DFT results

* a-InGaZnO₄ (low density, 5.53 g/cc), O atom (bonded to 4 Zn; 3.17 Å from the defect) at an O vacancy holding two H (charge +2; as one H on metal and a hydroxyl; the missing O was bonded to 4 In; nearest metals In at 2.3 Å, In at 2.3 Å, In at 2.3 Å, In at 2.6 Å and Ga at 3.6 Å): r²SCAN (remark: not checked against measurements; a learned potential made the glass; without the cell's charged background, about 0.2 eV higher per unit of positive charge; with the core hole its sign may differ) O 1s XPS binding energy shift (initial-state approximation) referenced to the mean of all O sites in the defect-free film -0.10 eV, defect-induced initial-state shift in the O 1s binding energy of the same atom 0.01 eV